Computed values

compound & case & theory & remark & result \\
\hline
reaction MoCp(CO)2(NO)* + H* → Mo(CO)2(NO)* + CpH* on Mo(110) precovered with 11.4 H per nm² & 1.75 nm² surface supercell & harmonic transition-state theory on rev-vdW-DF2 & this method missed its lab check on clean surfaces' barriers; an adsorbed state may be short-lived; only an estimate, as no saddle converged; may be too fast, as any rise to the separated fragments isn't counted & log10 k$_{fwd}$ (s⁻¹ per site, unit coverages) at 200 °C -40.2; log10 k$_{fwd}$ (s⁻¹ per site, unit coverages) at 300 °C -30.4; log10 k$_{fwd}$ (s⁻¹ per site, unit coverages) at 400 °C -23.6 \\
the reaction cyclo[C(C(CH2)(CH3))CHCHC(CH2)CHCH]* → cyclo[C(C(CH)(CH3))CHCHC(CH2)CHCH]* + H* on Ru(0001) & - & harmonic transition-state theory on rev-vdW-DF2 & this method missed its lab check on barriers & log10 of the forward rate constant in s⁻¹ at 200 °C 8.7; log10 of the forward rate constant in s⁻¹ at 300 °C 9.4; log10 of the forward rate constant in s⁻¹ at 400 °C 10.0; log10 of the reverse rate coefficient in s⁻¹ per surface site at 300 °C, for unit coverages of the reacting species 6.5 \\